First-principles data

formula, symmetry, system, method, remark, result
orthorhombic titanium silicide TiSi, "Pnma, no. 62", "Zn dissolved, chemical potentials bounded by the elemental phases or spontaneous vacancy formation, competing compounds not considered", PBEsol on r²SCAN geometries, the same calculation in r2SCAN missed its lab check, "equilibrium activation energy Q for diffusion via Si vacancies in the Ti-rich limit, measured from its lowest-energy site 4.25 eV; equilibrium E_a for Si-vacancy-assisted diffusion from the ground-state site, Si-rich 5.96 eV"
orthorhombic zirconium silicide ZrSi2, "Cmcm, no. 63", "Mg dissolved, chemical potentials bounded by the elemental phases or spontaneous vacancy formation, competing compounds not considered", optB86b-vdW on r²SCAN geometries, the same calculation in r2SCAN missed its lab check, "equilibrium activation energy Q for diffusion via Si vacancies in the Zr-rich limit, measured from its lowest-energy site 1.16 eV; equilibrium E_a for Si-vacancy-assisted diffusion from the ground-state site, Si-rich 2.17 eV"
cubic ruthenium silicide RuSi, "Pm-3m, no. 221", "Mn dissolved, chemical potentials bounded by the elemental phases or spontaneous vacancy formation, competing compounds not considered", optB86b-vdW on r²SCAN geometries, the same calculation in r2SCAN missed its lab check; may not be converged with the cell's size; this route is in doubt, "equilibrium activation energy Q for diffusion via Si vacancies in the Ru-rich limit, measured from its lowest-energy site 3.24 eV; equilibrium E_a for Si-vacancy-assisted diffusion from the ground-state site, Si-rich 5.04 eV"